Calculated properties

[M11-L] monoclinic gallia, +2% uniaxial deformation along [010]: calculated minimum direct band gap = 2.642 eV [measured: unstrained Ga2O3 (β, C2/m): smallest direct gap = 4.9 eV (ARPES)]
[HSE] orthorhombic Cd3PbSe3Te (Pmm2, no. 25), ε_biax = +3% in the (010) plane: calculated minimum direct band gap = 2.162 eV
[PBE0] monoclinic magnesium lead tin selenide MgPb3Sn2Se6 (C2/m, no. 12), at 4 GPa (remark: doubtful: the k-mesh, or the interpolation on it, may be too coarse): calculated minimum direct band gap = 0.733 eV
[HSE] orthorhombic potassium barium bismuth oxide KBa2BiO5 (Immm, no. 71): calculated minimum direct band gap = 2.975 eV
[HSE] Sn3TeSe5 (R3), +1.5% biaxial strain in the (0001) plane, other dimensions held: calculated minimum direct band gap = 1.146 eV
[r2SCAN+D3(BJ)-ATM+SOC] rhombohedral Al2GaB2As5 (R3m, no. 160), lattice parameters set to InAl2B2As5 values: calculated minimum direct band gap = 0.358 eV
[SCAN0] KYSe2 (R3m): calculated minimum direct band gap = 4.774 eV
[HSE] triclinic ordered In0.5Ga0.5Te0.5S2.5 (P1, no. 1): calculated minimum direct band gap = 3.071 eV
[HSE] tetragonal cesium magnesium titanium telluride Cs2MgTiTe4 (I-42m, no. 121): calculated minimum direct band gap = 2.253 eV, directional harmonic mean hole mass ⟨1/mh*⟩⁻¹ = 1.169 m₀
[r2SCAN+D4] Hg2Cd4S3Se3 (P3m1): calculated minimum direct band gap = 0.415 eV
[rVV10] Hf2PtS6 (P-3m1): calculated minimum direct band gap = 1.330 eV
[HSE] ScCa2BiO6 (R3), +2.25% shear strain between [0001] and [11-20]: calculated minimum direct band gap = 3.941 eV
[GGA-PBEsol] monoclinic Zn2Ge2P3Bi (C2, no. 5): calculated minimum direct band gap = 0.424 eV
[evGW0@r2SCAN] tetragonal GaBP2 (P-4m2, no. 115), at 8 GPa: calculated minimum direct band gap = 1.505 eV
[DD-r2SCANH] rhombohedral cadmium indium hafnium oxide CdIn2HfO6 (R3, no. 146), lattice parameters set to CdIn2GeO6 values: calculated minimum direct band gap = 5.142 eV
[DSH] cubic titanium platinum silicide TiPtSi (F-43m, no. 216), at 6 GPa: calculated minimum direct band gap = 2.606 eV